Calculated properties

Σ83 (735)[11-2] symmetric tilt grain boundary in fluorite NiSi2
functional: LAK + Landauer transport
remark: the same calculation in r2SCAN missed its lab check on pure metals' clean boundaries
Sharvin-corrected specific resistance: 3.09 fΩ m²
⟨R⟩, average electron reflection probability: 62.4 %
area-normalized Landauer conductance: 0.2023 ×10¹⁵ S/m²

the gas-phase dissociative ionization e⁻ + GeMe3Cl → GeMe3⁺ + Cl + 2 e⁻
functional: r2SCAN-D4//ωB97X-D3(BJ)
remark: not checked against measurements
thermochemical threshold at 0 K: 10.80 eV

Ru(0001), with a full layer of H in fcc hollows, C atom (in C7H20NSi, which has no bond to the surface; bonded to 2 H, C and N; one of 2 alike) of reacted SiMe3(NEt2) (turned into C7H20NSi (with H from the slab, with no bond to the surface)), coverage 0.99 per nm²
functional: RPBE ΔSCF on r2SCAN+rVV10 geometries
remark: its lab check passed, but had no case like this; other products may be lower; the hole is probably overscreened in this small cell
C 1s core-level binding energy relative to E_F (calibrated against one experimental peak): 286.93 eV

dissociative (e,2e) ionization of gas-phase Pb(OH) to OH⁺ and neutral Pb
functional: CCSD(T)//ωB97X-D3(BJ)
remark: not checked against measurements; an atom's spin-orbit lowering may be too small
thermochemical threshold at 0 K: 15.79 eV

dissociation of CH₄* into CH₃* and H* on Si-terminated hexagonal MoSi₂(101̄1)
functional: RPBE//rev-vdW-DF2
activation energy (E_a) relative to the adsorbed reactant state: 1.78 eV
saddle-point energy with respect to the gaseous reactant: 1.84 eV

gas-phase DEA channel Ir(C₂H₄)(CO) + e⁻ → Ir(C₂H₄)⁻ + CO
functional: CCSD(T)//ωB97X-D3(BJ)
remark: not checked against measurements; a ground state's spin is unsure
thermochemical threshold at 0 K: 1.37 eV

slab of Si(110) whose top-layer atoms are each capped with one F, etch step (*Si)(*SiF)SiF2 + HF(g) → (*SiF)SiF3 + *SiH (HF breaking the Si-Si back bond; once the site has reacted with 1 F2), 1.25 nm² cell
functional: transition-state theory on rev-vdW-DF2//r2SCAN+rVV10
remark: r2SCAN+rVV10 missed its lab check on barriers
decadic logarithm of the barrier-crossing frequency per vacant site in s⁻¹ from the gas at 1 Torr and 25 °C: -15.6
decadic logarithm of the barrier-crossing frequency per vacant site in s⁻¹ from the gas at 1 Torr and 250 °C: -7.9
decadic logarithm of the barrier-crossing frequency per vacant site in s⁻¹ from the gas at 1 Torr and 600 °C: -3.7
decadic logarithm of the barrier-crossing rate constant in s⁻¹ from the adsorbed state at 25 °C: -9.9
decadic logarithm of the barrier-crossing rate constant in s⁻¹ from the adsorbed state at 250 °C: -0.8

5-layer stack of BN in Ab Bc Cb Ba Ab stacking, sites lettered from the bottom, anions in capitals
functional: HSE06 on r2SCAN+rVV10 geometries
remark: not checked against measurements
VBM energy at K with the top-side vacuum level set to zero: -6.391 eV
fraction of the VBM probability density in layer 1 from the bottom: 100 %
fraction of the VBM probability density in layer 2 from the bottom: 0.00 %
fraction of the VBM probability density in layer 3 from the bottom: 0.00 %
fraction of the VBM probability density in layer 4 from the bottom: 0.00 %
fraction of the VBM probability density in layer 5 from the bottom: 0.00 %

4H-SiC:Ga (P63mc, [Ga] = 1.0×10²¹ cm⁻³, 2.08% of C sites), periodic array of neutral dopants, site beside 4 Si (hexagonal), at the undoped r2SCAN lattice, site symmetry 3m, no spin-orbit coupling
functional: HSE06 on r2SCAN geometries
remark: not checked against measurements
computed host bandgap before doping: 3.136 eV

solid Ca(C2H12B2N)2(dme) (C2H12B2N has SMILES [BH3-][N+]([BH3-])(C)C), molecular crystal, space group P-1, 4 formula units per primitive cell
functional: r2SCAN-D4//rev-vdW-DF2
remark: the same calculation in rev-vdW-DF2 missed its lab check on differences between like compounds
sublimation energy excluding zero-point and thermal contributions: 107.6 kJ/mol
subl. enthalpy (298 K, ΔE_static − 2RT approximation): 102.6 kJ/mol
D4 dispersion contribution to the static sublimation energy: 60.6 kJ/mol

an extra B atom in amorphous Ta2N, in one cell, at the most stable site, with nearby atoms Ta 2.30, Ta 2.33, Ta 2.36, Ta 2.43, Ta 2.44, Ta 2.47, Ta 2.49 Å away
functional: DFT-r2SCAN
remark: a learned potential made the glass
atoms-in-molecules (AIM) net charge on the B atom: -1.54 e
est. partial vol. of B: 2.5 Å3
largest shift in a host atom's position (one tantalum atom): 0.17 Å

single Cu adatom on Mo(110) with Co in a quarter of its top layer
functional: transition-state theory on RPBE with PBEsol's prefactor
remark: not checked against measurements; the added element's arrangement is assumed
hopping rate per path in the easiest direction at 25 °C: 2e+06 s⁻¹
hopping rate per path in the easiest direction at 100 °C: 3.4e+07 s⁻¹
hopping rate per path in the easiest direction at 250 °C: 8.8e+08 s⁻¹
hopping rate per path in the easiest direction at 400 °C: 5.3e+09 s⁻¹